an O vacancy with added 2 H near the interface of SiO2 on Si(001) (model 3) (1.8 Å into the amorphous SiO2 from interface 1) was studied in HSE06 (remark: one site in one model; a metastable level; the passivant doesn't stay bonded at the defect; this method missed its lab check), where its Fermi energy relative to the Si VBM at which charge states +2 and +1 are equally stable equals 0.61 eV. an N vacancy with added O near the Si₃N₄/Si(001) interface (2.1 Å into the amorphous Si3N4 from interface 1) was studied in TASK (remark: one site in one model; one charge is only metastable; the same calculation in HSE06 missed its lab check), where its Fermi energy relative to the Si VBM at which charge states +1 and 0 are equally stable equals 1.30 eV. Within HISS, P replacing Si near the interface of HfSiO₄ on Si(001) (3.2 Å into the Si from interface 1, the upper (001) face of Si against HfSiO4) (remark: one site in one model; one charge is only metastable; the same calculation in HSE06 missed its lab check) is found to have a Fermi energy relative to the Si VBM at which charge states +1 and 0 are equally stable of 1.42 eV. an O vacancy near the interface of Si4O5N2 on Si(001) (4.7 Å into the amorphous Si4O5N2 from interface 1, at a site bonded to 2 Si) was studied in HISS (remark: one site in one model; one charge is only metastable; the defect moves or rebonds away from this site; its rebonding leaves an atom further out short of a bond; not converged with the cell's size; the same calculation in HSE06 missed its lab check), where its Fermi energy relative to the Si VBM at which charge states +2 and +1 are equally stable equals -0.20 eV. a vacant O site near the interface of the Hf₀.₅Zr₀.₅O₂/SiO₂ stack on the (001) face of Si (0.6 Å into the amorphous SiO2 from interface 2, the first interface of SiO2 with Hf0.5Zr0.5O2, at a site bonded to 2 Si) was studied in TASK (remark: one site in one model; one charge is only metastable; not converged with the cell's size; the same calculation in HSE06 missed its lab check), where its Fermi energy relative to the Si VBM at which charge states +2 and 0 are equally stable equals -0.29 eV. V_Si near the Si₂N₂O/Si(001) interface (2.1 Å into the Si from interface 2, at a site bonded to 4 Si) was studied in HSE06 (remark: one site in one model; this method missed its lab check), where its Fermi energy relative to the Si VBM at which charge states +1 and 0 are equally stable equals 0.18 eV, its E_CBM(Si) − ε(+1/0) equals 0.95 eV, its (+1/0) charge transition level above the VBM of amorphous Si₂N₂O equals 1.96 eV and its (+1/0) charge transition level below the CBM of amorphous Si₂N₂O equals 3.04 eV. Within HISS, a vacant O site near the interface of the ZrO₂/SiO₂ stack on the (001) face of Si (0.8 Å into the amorphous SiO2 from interface 3, the second interface of SiO2 with ZrO2, at a site bonded to 1 Si + 2 Zr) (remark: one site in one model; a metastable level in HSE06; a nearby site is lower; a lower state of another sort isn't counted; the same calculation in HSE06 missed its lab check) is found to have a Fermi energy relative to the Si VBM at which charge states +1 and 0 are equally stable of 0.64 eV.